Calculated properties

We ran r2SCAN with HSE06 band edges on S$_\text{F}$ in CaCuSF (P4/nmm, #129) (in the growth regime where the defect forms most readily) (remark: further charges may be stable) and found that its defect formation energy at mid-gap is 2.58 eV.

We ran r2SCAN with HSE06 band edges on V$_\text{F}$ in RbSbBrF$_{3}$ (P-1, #2) (Wyckoff 2i, x = 0.22, y = 0.26, z = 0.7, growth conditions giving the defect its lowest formation energy) and found that its defect formation energy at mid-gap is 1.04 eV.

We ran r2SCAN with HSE06 band edges on Sr$_\text{Ag}$ in Ag$_{2}$MgGeO$_{4}$ (I-4, #82) (2c site at fractional coordinates (0, 0.5, 0.25), chemical potentials from the compound's predicted decomposition products) (remark: further charges may be stable) and found that its defect formation energy at mid-gap is 0.66 eV.

When S vacancy in Cu2CdGeSe2S2 (C2) (in the growth that favours it most) is calculated with r2SCAN with HSE06 band edges (remark: further charges may be stable), the defect formation energy at mid-gap is 1.34 eV.

We ran r2SCAN with HSE06 band edges on Cl$_\text{O}$ in YCoO$_{3}$ (Pnma, #62) (8d site (0.2, 0.55, 0.69), in equilibrium with the host's decomposition products) and found that its defect formation energy at mid-gap is 2.83 eV.

We ran r2SCAN+rVV10 with HSE06 band edges on Al vacancy in ZnAlSbTe (R3m) (in the growth that favours it most) (remark: further charges may be stable) and found that its defect formation energy at mid-gap is 1.82 eV.

We ran r2SCAN with HSE06 band edges on Er$_\text{K}$ in K$_{3}$ErSi$_{3}$O$_{8}$(OH)$_{2}$ (Pnma, #62) (4c site (0.13, 0.25, 0.08), most favorable growth conditions for this defect) (remark: further charges may be stable) and found that its defect formation energy at mid-gap is 3.06 eV.

When Li on Mg's site in MgCrO4 (Cmcm) (in equilibrium with the phases into which the crystal would decompose) is calculated with r2SCAN with HSE06 band edges (remark: further charges may be stable), the defect formation energy at mid-gap is 1.49 eV.